Simulation summary

With r2SCAN, we obtain for a Σ5 CSL boundary in Mo with a (310) boundary plane a boundary energy of 1.83 J/m², an excess volume of 0.254 Å and a specific resistance of 0.64 fΩ m². Calculations on a (21-30) grain boundary in Ru with LDA (Quantum ESPRESSO, on a learned potential's structure) yield a boundary energy of 2.101 J/m².